## oxygen-vacancy–hydrogen complex near the interface of an amorphous Al<sub>2</sub>O<sub>3</sub> film on amorphous SiO<sub>2</sub>, 2.6 Å from interface 1 on the amorphous Al<sub>2</sub>O<sub>3</sub> side
TASK results
remark: one site in one model; shallow levels aren't counted; the passivant doesn't stay bonded at the defect; includes a wider rearrangement of the stack; its depth differs with its charge
stable charge state at the a-Al<sub>2</sub>O<sub>3</sub> VBM: 3 e
stable charge q with the Fermi energy at the amorphous Al<sub>2</sub>O<sub>3</sub> conduction-band edge: -1 e